Formula & Case & Theory & Remark & ¹⁷O quadrupole coupling constant (C_Q) [MHz] \\
\hline
low-density a-InGaZnO$_4$ model with ρ = 4.75 g·cm⁻³ & O atom (bonded to 1 In, 1 Ga and 1 Zn at 1.82 to 2.04 Å), defect-free, melt-quenched sample 2 & r²SCAN with semicore states & such values missed their lab check; a learned potential made the glass & 5.55 \\